DFT results

A Ga atom (bonded to 4 O; 3.27 Å from the defect) at interstitial H (charge +1; as a hydroxyl; nearest metals Ga at 2.4 Å, In at 2.7 Å, Ga at 2.8 Å, Zn at 2.9 Å and Ga at 2.9 Å) in reduced-density amorphous InGaZnO4 (ρ = 5.53 g cm⁻³) was studied in LAK on r2SCAN geometries (remark: such values missed their lab check; a learned potential made the glass), where its ⁷¹Ga quadrupole coupling C_Q (eQV_zz/h) equals -11.2 MHz.